DFT results

When one impact of a neutral 50 eV Ar atom on (0001) surface of β-Si3N4 bearing 6.0 NH2 and 6.0 NH per nm², with 4.0 NH2 per nm² replaced by F (incident along the normal, aimed at a point 0.1 Å from the highest Si atom, on a line that passes 0.54 Å from H 0.8 Å above the top and 0.95 Å from N at the top, slab at 0 K) is calculated with DFT (r2SCAN) (remark: not checked against measurements; a longer run might end differently; one trajectory, not a mean), the ΔE from the pre-impact slab and free projectile to the relaxed slab and everything that left it, at rest is 6.24 eV.

We ran DFT (r2SCAN) on one impact of a neutral 50 eV Ar atom on clean Si0.5Ge0.5(100) with the p(2×2) buckled-dimer reconstruction (perpendicular impact 0.1 Å from the middle of the biggest gap between the top atoms, trajectory 0.51 Å from Ge 2.9 Å under the top and 1.52 Å from Ge 4.3 Å under the top, substrate T = 0 K) (remark: not checked against measurements; the slab is thin for this impact; not converged with the k-mesh; one trajectory, not a mean) and found that its ΔE from the pre-impact slab and free projectile to the relaxed slab and everything that left it, at rest is 7.87 eV.

When one impact of a neutral 50 eV Ar atom on initially bare Si(100), with buckled dimers (p(2×2)), after adding 10.2 Cl per nm² (incident along the normal, aimed at a point 0.1 Å from the highest atom, which is Cl, on a line that passes 0.10 Å from Cl 1.0 Å above the top and 1.68 Å from Si at the top, slab at 0 K) is calculated with r2SCAN+rVV10 on r2SCAN geometries (remark: not checked against measurements; not converged with the k-mesh; a longer run might end differently; one trajectory, not a mean), the ΔE from the pre-impact slab and free projectile to the relaxed slab and everything that left it, at rest is 7.52 eV.